Simulation summary

Within r2SCAN+SOC, C10H10O6 (P-1) is found to have a VB spin splitting of 0.00 meV, a k-linear spin-splitting coefficient of the valence band of 0.00 eV Å, a spin-orbit-induced spin splitting in the conduction band of 0.00 meV and a spin-splitting parameter α of the conduction band of 0.00 eV Å.

Within r2SCAN+SOC, SrCuAsSe3 (P21/m) is found to have a VB spin splitting of 0.00 meV, a k-linear spin-splitting coefficient of the valence band of 0.00 eV Å, a spin-orbit-induced spin splitting in the conduction band of 0.00 meV and a spin-splitting parameter α of the conduction band of 0.00 eV Å.

Within r2SCAN+SOC, triclinic C₄H₁₄MoN₂S₄ (P-1, no. 2) is found to have a VB spin splitting of 0.00 meV, a k-linear spin-splitting coefficient of the valence band of 0.00 eV Å, a spin-orbit-induced spin splitting in the conduction band of 0.00 meV and a spin-splitting parameter α of the conduction band of 0.00 eV Å.

Within r2SCAN+SOC, TlCaBiO4 (Imma) is found to have a VB spin splitting of 0.00 meV, a k-linear spin-splitting coefficient of the valence band of 0.00 eV Å, a spin-orbit-induced spin splitting in the conduction band of 0.00 meV and a spin-splitting parameter α of the conduction band of 0.00 eV Å.

Within r2SCAN+SOC, orthorhombic strontium gold scandium sulfide SrAuScS₃ (Pnma, no. 62) is found to have a VB spin splitting of 0.00 meV, a k-linear spin-splitting coefficient of the valence band of 0.00 eV Å, a spin-orbit-induced spin splitting in the conduction band of 0.00 meV and a spin-splitting parameter α of the conduction band of 0.00 eV Å.

Within r2SCAN+SOC, tetragonal rubidium gold hydride RbAuH₂ (I4/mcm, no. 140) is found to have a VB spin splitting of 0.00 meV, a k-linear spin-splitting coefficient of the valence band of 0.00 eV Å, a spin-orbit-induced spin splitting in the conduction band of 0.00 meV and a spin-splitting parameter α of the conduction band of 0.00 eV Å.

Within r2SCAN+SOC, orthorhombic C₇H₇N₃O₃ (Pmn2₁, no. 31) is found to have a VB spin splitting of 0.00 meV and a spin-orbit-induced spin splitting in the conduction band of 0.00 meV.

Within r2SCAN+SOC, LiBa2GeH (P21/m) is found to have a VB spin splitting of 0.00 meV, a k-linear spin-splitting coefficient of the valence band of 0.00 eV Å, a spin-orbit-induced spin splitting in the conduction band of 0.00 meV and a spin-splitting parameter α of the conduction band of 0.00 eV Å.